{"formula": "wurtzite AlN", "case": "silicon replacing aluminum complexed with an aluminum monovacancy, charge 0, spin 1, about C1 symmetry, nucleus: Al with 4 N at 1.87 to 1.89 Å, 1.89 Å from the atom with the most spin", "xc": "DD-PBE0 on HSE06 geometries", "remark": "the isotropic part lacks core polarization", "a_iso(²⁷Al) [MHz]": -12.5, "axial part b of the aluminum-27 hyperfine interaction (A∥ = A_iso + 2b) [MHz]": 0.73}
{"formula": "α-Al2O3", "case": "niobium replacing aluminum, charge 0, spin 1, about C3 symmetry, nucleus: Al with 6 O at 1.84 to 2.00 Å, 3.49 Å from the atom with the most spin, mean of 3 alike", "xc": "HSE", "remark": "the isotropic part lacks core polarization", "a_iso(²⁷Al) [MHz]": 7.74, "axial part b of the aluminum-27 hyperfine interaction (A∥ = A_iso + 2b) [MHz]": 0.75}